Computed values

r²SCAN+rVV10 run on Ti₂Sn₃O₁₀ in Cmm2 finished: electrons' distance to the next band at their edge = 0.36 eV, holes' least distance to the next band, among the states near their edge = 0.14 eV, hole mass in the lightest direction = 1.65 mₑ, hole mass in the heaviest direction = 9.88 mₑ, distance from the holes' edge to the other spin's = 0.00 eV, holes' distance to the next band at their edge = 0.29 eV
r²SCAN run on Li₃RhH₄ in Cmcm finished: shear modulus = 26 GPa, Young's modulus = 65 GPa
r²SCAN run on Nb₂CuAl₃ in P4₃32, (111) facet finished: surface energy = 2.22 J/m2
HSE06 run on melilite-type Ba₂MgGe₂O₇ finished: calculated least direct gap = 5.66 eV, density = 4.71 g/cm³, energy above competing phases = -19 meV/atom